Simulation summary

* Mg3N8Si3Y2 (Pm), neutral V_N (site 4 of 6), supercell of 32 atoms: r2SCAN mean outward relaxation of the nearest neighbours around the defect 0.059 Å, largest host-atom relaxation distance 0.185 Å
* Fe4Co3NiB4 (Amm2), neutral B vacancy, 36-atom cell: r2SCAN mean outward relaxation of the nearest neighbours around the defect -0.013 Å, largest host-atom relaxation distance 0.083 Å
* HfMoRhZr (F-43m), neutral V_Zr, supercell of 32 atoms: r2SCAN mean outward relaxation of the nearest neighbours around the defect -0.040 Å, largest host-atom relaxation distance 0.119 Å
* C4Sc2Ta3 (C2/m), neutral V_Ta (5-fold site), supercell of 27 atoms: r2SCAN mean outward relaxation of the nearest neighbours around the defect 0.099 Å, largest host-atom relaxation distance 0.144 Å
* Sc2Ni12P7 (P-6), neutral P-on-Sc antisite (15-fold site), 42-atom cell: r2SCAN mean outward relaxation of the nearest neighbours around the defect 0.006 Å, largest host-atom relaxation distance 0.155 Å
* Zr3Ti2Pt3 (P63/mcm), neutral Pt-on-Zr antisite, 32-atom cell: r2SCAN mean outward relaxation of the nearest neighbours around the defect 0.068 Å, largest host-atom relaxation distance 0.169 Å
* Cs2F4O2Te (C2/m), neutral V_O, supercell of 36 atoms: r2SCAN mean outward relaxation of the nearest neighbours around the defect -0.022 Å, largest host-atom relaxation distance 0.250 Å
* IrLaPSi (P4/nmm), neutral Si_Ir, supercell of 32 atoms: r2SCAN mean outward relaxation of the nearest neighbours around the defect 0.031 Å, largest host-atom relaxation distance 0.048 Å
* NiSnZr4 (P4/mcc), neutral V_Sn, supercell of 24 atoms: r2SCAN mean outward relaxation of the nearest neighbours around the defect -0.014 Å, largest host-atom relaxation distance 0.231 Å
* AlAs3B3P (Pm), neutral As_P, supercell of 32 atoms: r2SCAN mean outward relaxation of the nearest neighbours around the defect 0.082 Å, largest host-atom relaxation distance 0.084 Å
* ScTiN (Pnma), neutral Ti vacancy, 24-atom cell: r2SCAN mean outward relaxation of the nearest neighbours around the defect 0.105 Å, largest host-atom relaxation distance 0.147 Å
* Al3As3Ga4P4 (Cm), neutral P_As (next to 2 Al and 2 Ga), supercell of 42 atoms: HSE06 mean outward relaxation of the nearest neighbours around the defect -0.063 Å, largest host-atom relaxation distance 0.063 Å